Computed values

At the r2SCAN-D4//ωB97X-D3(BJ) level, the reaction AlH2(AsH3)(g) + e⁻ → AlH2⁻(g) + AsH3⁺(g) + e⁻ (remark: not checked against measurements) shows a thermochemical threshold at 0 K of 9.31 eV. At the r2SCAN with half a core hole level, an O atom (neighbours Ga at 1.90 Å (which has 6 O), Zn at 1.96 Å (5 O), In at 2.02 Å (5 O); 3.18 Å from the defect) at an O vacancy (charge +2; the missing O was bonded to 3 In and 1 Zn; nearest metals In at 2.4 Å, In at 2.6 Å, Zn at 2.6 Å, In at 2.7 Å and In at 3.3 Å) in amorphous oxide with a metal composition of In:Ga:Zn = 4:1:1 (1 eV broadening, energy scale calibrated to ZnO's measured peak) (remark: not checked against measurements; a learned potential made the glass) shows a cross section at the 1st of 3 maxima in the O K-edge NEXAFS spectrum of 1.11 Mb, an O K-edge XANES peak height (absolute cross section, 2nd of 3 peaks) of 0.79 Mb and an oxygen K-edge X-ray absorption cross section at peak 3 of 3 of 0.83 Mb.